Simulation summary

Task: estimate the PBEsol result for SrMgGa2Al (I-4m2).
Answer: incompressibility 53 GPa

Q: What does B1WC give for Ca2CdWO6 (R3)?
A: The computed Eg (direct) is 4.702 eV.

Task: estimate the SG4 result for tetragonal Ag2MgSiTe4 (I-42m, No. 121).
Answer: atomic volume 30 Å^3/atom

Task: estimate the SevenNet-0 (machine-learned potential) result for cubic Co2Mo (Fd-3m, No. 227).
Answer: incompressibility 266 GPa

Q: What does r2SCAN give for orthorhombic GaCuHf (Immm, No. 71)?
A: The computed band gap is 0.0 eV.

Q: What does vdW-DF-cx give for Al4BiSb3 (I4mm)?
A: The density of states within about 0.2 eV of the Fermi energy is 0.197 states/eV per atom.

Q: What does HSE06 give for tetragonal Ti2Si (P4/nmm, No. 129)?
A: The density of states within about 0.2 eV of the Fermi energy is 0.595 states/eV per atom.

Task: estimate the HSE12s+SOC result for orthorhombic Al2ZnAgSr (Imm2, No. 44).
Answer: computed band gap 0.0 eV

Q: What does HSE06 give for hexagonal ZnZr5 (P-62m, No. 189) (applied [1-100]–[11-20] shear of +2.25%)?
A: The lowest zone-centre optic mode frequency (negative when imaginary) is 64.27 cm-1.

Task: estimate the HISS result for In3AlAs4 (R3m) (on the lattice of In3AlP4).
Answer: computed band gap 1.9 eV

Task: estimate the MACE-MPA-0 (machine-learned potential) result for tetragonal PdNi2Cr (P4/mmm, No. 123).
Answer: lowest zone-centre optic mode frequency (negative when imaginary) 146.4 cm-1

Q: What does r2SCAN give for tetragonal Cu2TiSb (P4/mmm, No. 123)?
A: The length of lattice vector a is 3.903 Å, the c is 4.019 Å, the density ρ is 8.047 g/cm^3 and the mean nearest-neighbour distance is 2.760 Å.